Calculated properties

Task: estimate the r²SCAN+SOC result for Zr5Ta3C4 (Cm) (remark: doubtful: the cell and its end members may not have kept one structure).
Answer: energy of mixing from Ta2C and Zr2C in the P-3m1 structure 57.60 meV/atom